crystal	symmetry	system	functional	remark	calculated band gap [eV]
cesium yttrium indium bromide (CsYIn2Br6)	R3	-	evGW0@r2SCAN	-	5.29
KSrSb	F-43m	-	LDA	-	1.33
Ag2Au3Zn	P4/mmm	on the lattice of Ag2Pd3Zn	HISS+SOC	-	0.00
intermetallic V3Mo2	R-3m	-0.75% [0001] uniaxial strain	PBEsol	-	0.00
TaNiP	P63/mmc	-	HSE06	-	0.00
ZrIrBi	F-43m	on the lattice of ZrIrSb	DD-RSH-CAM	-	1.40
Zr2Ir3Al2	R-3m	-	mBEEF	-	0.00
AlPOTe3	P1	-	DD-r2SCANH	-	1.64
intermetallic NbRu2Pt	P4/mmm	-	PBEsol+SOC	-	0.00
strontium thioaluminate	I422	-	evGW@r2SCAN	-	5.99
lanthanum aluminum carbide (LaAl3C3)	P63/mmc	-	PBEsol+SOC	-	0.00
sodium iron oxide (NaFeO3)	R-3c	lattice fixed to that of NaRuO3	HSE06	doubtful: the cell isn't fully relaxed	0.00